DFT results

[LAK ΔSCF on r2SCAN geometries] amorphous InGaO_x (In/Ga = 2/1), pristine structure (remark: such values missed their lab check; a learned potential made the glass): shift in the mean O 1s − Ga 2p binding-energy difference vs. crystalline β-Ga2O3, averaged over 8 quenched samples = -0.42 eV, shift in the mean O 1s − Ga 2p binding-energy difference vs. crystalline β-Ga2O3, minimum over 8 quenched samples = -0.52 eV, sample-minus-crystalline β-Ga2O3 shift in the mean O 1s − Ga 2p binding-energy difference, max over 8 quenched samples = -0.34 eV, 1σ spread of the change in the mean binding energy difference (O 1s − Ga 2p) across 8 quenched samples = 0.06 eV, ensemble-mean change over 8 quenched samples in the average O 1s minus In 3d binding-energy separation relative to crystalline In2O3 = -0.01 eV, sample-minus-crystalline In2O3 shift in the mean O 1s − In 3d binding-energy difference, min over 8 quenched samples = -0.12 eV
[HSE06 ΔSCF on r2SCAN geometries] amorphous GaZnO_x (Ga/Zn = 1/5), quenched sample no. 4, free of defects (remark: such values missed their lab check; a learned potential made the glass): change in the average O 1s − Ga 2p binding energy difference relative to crystalline β-Ga2O3 = -0.21 eV, Δ[E_B(O 1s) − E_B(Zn 2p)] (mean binding energies, relative to crystalline ZnO) = -0.28 eV